With r2SCAN on r2SCAN+rVV10 geometries, we obtain for a proton bound to O at the head-to-tail 90° domain wall on (011) in polar orthorhombic (Pca21) Hf0.5Zr0.5O2 (a twin that exchanges b and c, by the operation (a,c,b), cations ordered in planes that alternate along a, charge +1, defect at (0.25, 0.75, 0.75) of the non-polar parent's cell, 3-fold O site, one defect per 75 Å² of wall, wall moving with oxygen staying in its cation tetrahedron) (remark: not checked against measurements; the periodic cell distorts the wall's potential step; the wall slides freely from some places; uncorrected for its images' field, which can attract the wall) an overall DW propagation barrier across the defect site (easier direction) of 0.417 eV and an overall activation energy for the domain wall to cross the defect, harder direction of 0.621 eV. With PBEsol on r2SCAN+rVV10 geometries, we obtain for N in place of O at the head-to-tail 90° domain wall on (101) in tetragonal PbTiO3 (charge -1, defect at (0.5, 0, 0.5) of the non-polar parent's cell, one defect per 89 Å² of wall) (remark: not checked against measurements; the periodic cell distorts the wall's potential step; uncorrected for its images' field, which can attract the wall; a lower bound) an overall DW propagation barrier across the defect site (easier direction) of 0.095 eV and an overall activation energy for the domain wall to cross the defect, harder direction of 0.130 eV. Calculations on B_Ga complexed with Sc_Ga at the (21-30) wall between 180° domains in wurtzite-structured GaN (IDB* domain wall, kink-to-kink distance 2½ cells, step carried by the kinks already present, charge 0, two-site defect at (0.333, 0.667, 0) and (-0.667, -0.333, 0) of the nonpolar parent unit cell, planar defect density of 1 per 87 Å² of wall) with LDA on r2SCAN+rVV10 geometries (remark: not checked against measurements) yield an overall DW propagation barrier across the defect site (easier direction) of 1.484 eV, an overall activation energy for the domain wall to cross the defect, harder direction of 1.484 eV and a domain-wall motion barrier without the defect, for the same wall area of 1.146 eV.